K1 Li1 O3 Zn2 (P4₂/mnm) by r2SCAN -> effective mass of holes in the a–b plane 3.6 m_e, effective mass of holes in the c direction 4.5 m_e
Cs2 F1 H1 O1 (P2₁/m) by r2SCAN -> mh* (4° from a) 5.6 m_e, hole eff. mass (b direction) 8.8 m_e, hole effective mass at 4 degrees from the direction perpendicular to the ab plane 27 m_e